Crystal	Symmetry	System	Theory	Remark	Result	experiment
TiAu2	No. 139	Mg on the Au site (Mg_Au), 1 of 18 replaced	PBEsol	-	density of states within about 0.4 eV of the Fermi level 0.780 states/eV per atom; spin polarisation near the Fermi level 22.95 %; net spin moment of the cell 3.56 μB; largest spin moment on one atom 0.359 μB	-
RuAg6IrPd	Imm2	-	PBEsol	-	density 12.22 g/cm³; mean distance to the nearest neighbour 2.680 Å; lattice constant a 4.083 Å; lattice constant b 8.464 Å; lattice constant c 8.230 Å; mean distance from Pd to its 12 nearest neighbours 2.831 Å	-
Si (silicon)	No. 11	(100) surface, 14.2 Å thick hydrogen-passivated film	revTPSS	doubtful: it includes the strain energy of another functional's geometry	surface energy relative to the bulk and H2 molecules 0.060 J/m²	-
Zr5GaSn2	C2/c	neutral Zr-on-Sn antisite, 32-atom cell, from the pure elements	HSE06	doubtful: it includes the strain energy of another functional's geometry	formation energy 2.47 eV	-
ordered Cd0.5Zn0.5S	No. 156	-	PBEsol	-	static dielectric constant 9.4	-
Sc3AsSe2	No. 12	-	r²SCAN	-	formation energy -1.79 eV/atom	-
La6C2N	No. 12	(010) surface, 5.5 Å thick layer	MVS	-	density of states within about 0.2 eV of the Fermi level 1.100 states/eV per atom	-
ScPt4Al3	No. 166	-	r²SCAN+SOC	-	density of states within about 0.4 eV of the Fermi level 0.301 states/eV per atom	-
In3Al2AsSb4	No. 5	neutral native Al interstitial (Al_i), 30 atoms per supercell, pure elements as reference	MACE-MPA-0 (machine-learned potential)	-	formation energy 1.40 eV	-
RbKCaH4	No. 107	(100) surface, 8.8 Å thick layer	r²SCAN	-	calculated band gap 3.66 eV	-
Hf2SnSb3	No. 115	neutral Sb vacancy (V_Sb) (8-fold site), 24 atoms per supercell, pure elements as reference	OFR2	doubtful: it includes the strain energy of another functional's geometry	formation energy 0.79 eV	-
Sc3O	No. 167	(10-10) surface, 6.4 Å thick layer	LDA	-	work function 3.10 eV	-
In6Se5S	No. 156	Cd on the In site (Cd_In) (site 2 of 6), 1 of 18 replaced	rVV10	doubtful	net spin moment of the cell 0.248 μB; largest spin moment on one atom 0.022 μB	-
Pt2SnSb3	No. 6	neutral Pt vacancy (V_Pt) (next to 5 Sb and 1 Sn), 24 atoms per supercell, pure elements as reference	LDA	doubtful: it includes the strain energy of another functional's geometry	formation energy 2.84 eV	-
ZrSnPtS6	Cm	sheet, 2 layers	MS-B86bl	-	calculated band gap 1.49 eV	-
Au3In4Bi3	No. 156	Zn on the Au site (Zn_Au) (next to 3 Au and 4 In), 1 of 9 replaced	r²SCAN	-	density of states within about 0.4 eV of the Fermi level 0.381 states/eV per atom	-
CrCl2I	Cmcm	-	LDA	not the ground state	largest spin moment on one atom 2.821 μB	-
Ga4AlP3Sb2	No. 8	(010) surface, 6.1 Å thick layer	HSE06	-	surface energy 0.71 J/m2	-
Ti2Nb3N5	I4/mmm	(110) surface, 8.6 Å film	PBEsol	-	surface energy 1.37 J/m2	-
Pt4Cu	I4/m	(101) surface, 9.8 Å film	r²SCAN+rVV10	-	density of states within about 0.2 eV of the Fermi level 1.329 states/eV per atom	-
Pt2GeSi	Pmma	(100) surface, 7.3 Å film	PBEsol	-	work function 5.03 eV	-
AgCu2	P-3m1	(11-20) surface, 4.0 Å film	r²SCAN	doubtful: the k-mesh, or the interpolation on it, may be too coarse	density of states within about 0.2 eV of the Fermi level 0.295 states/eV per atom	-
FeCoPdNi	No. 99	Zn on the Fe site (Zn_Fe), 1 of 8 replaced	PBEsol	-	density of states within about 0.4 eV of the Fermi level 1.052 states/eV per atom; spin polarisation near the Fermi level -66.81 %; net spin moment of the cell 41.24 μB; largest spin moment on one atom 2.789 μB	-
La2PtGe3	No. 25	-	r²SCAN	-	density of states within about 0.4 eV of the Fermi level 0.423 states/eV per atom	-
KGaSe2	No. 15	(001) surface, 10.7 Å thick layer	r²SCAN	-	surface energy 0.34 J/m2	-
ScRhCoIn	No. 216	Ag on the In site (Ag_In), 1 of 8 replaced	r²SCAN	-	lattice constant a 6.283 Å; mean distance from the doped site to its 8 nearest neighbours 2.744 Å; change in volume per atom -0.271 %	-
Ag2Cu5Al5	P3m1	-	PET-OMat-S (machine-learned potential)	-	shear modulus (Hill average) 29.31 GPa; Young's modulus (Hill average) 80.27 GPa; elastic constant C11 137.3 GPa; elastic constant C12 83.21 GPa; elastic constant C13 75.47 GPa; elastic constant C33 184.0 GPa	-
CuBiS2	No. 43	(100) surface, 7.6 Å thick layer	HSEsol	-	calculated smallest direct gap 1.932 eV	bulk CuBiS2 (Pnma): band gap 1.65 eV (approximate value)
TiV5Sb2	No. 115	In on the Sb site (In_Sb), 1 of 8 replaced	HSE06	-	density of states within about 0.4 eV of the Fermi level 0.725 states/eV per atom	-
CaYPd5Si2	No. 123	neutral native Pd interstitial (Pd_i), 36-atom simulation cell	MS1	-	density of states within about 0.4 eV of the Fermi level 0.410 states/eV per atom	-
Pb2Cd2S3Te	No. 8	(010) surface, 6.1 Å thick layer	HSE06	-	ionization energy 5.49 eV	-
AgBO2	I-42d	(110) surface, 11.5 Å film	revTPSS	-	electron affinity 4.20 eV	-